DFT results

At the PBEsol level, a neutral Cu antisite on the In site in chalcopyrite copper indium selenide (#122) (32-atom supercell) (remark: doubtful) shows a total spin moment ms of the cell of 0.321 Bohr magnetons and a largest local magnetic moment (spin contribution) of 0.030 Bohr magnetons.
According to PW91, a C dopant on a N site (site 3 of 4) in Ga4ScYN6 (#8) (doped with 16.7% carbon) (remark: doubtful) has a total spin moment ms of the cell of 0.281 Bohr magnetons and a largest local magnetic moment (spin contribution) of 0.063 Bohr magnetons.